Computed values

Ba4Mn3Ga(P2O7)4 (P1) by r2SCAN+U → calculated band gap in the presence of spin-orbit coupling 1.24 eV